{"formula": "orthorhombic BaCu2Se2(001) surface", "case": "10.6-Å-thick slab", "xc": "GGA-PBEsol", "electron affinity [eV]": 2.21}
{"formula": "LaPt2Ga", "sg": "P63/mmc", "xc": "vdW-DF-C09", "remark": "doubtful: it includes the strain energy of another functional's geometry", "energy of formation [eV per atom]": -0.94}
{"formula": "NiAgAl2(110) surface", "sg": "P4/mmm", "case": "12.3-Å-thick slab", "xc": "r²SCAN", "density of states within about 0.2 eV of the Fermi level [states/eV per atom]": 0.261}
{"formula": "Y4ZnAl3", "sg": "P4/mmm", "xc": "DFT-LDA", "density of states within about 0.4 eV of the Fermi level [states/eV per atom]": 0.512}